Simulation summary

| Compound | Space group | Functional | Remark | Highest optical phonon frequency at Γ [cm^-1] |
|---|---|---|---|---|
| Zr3C | R-3c | MACE-MPA-0 (machine-learned potential) | without LO-TO splitting | 458 |
| LaLu2F3At6 | Cm | PET-MAD-S 1.6+D3(BJ) (machine-learned potential) | without LO-TO splitting | 288 |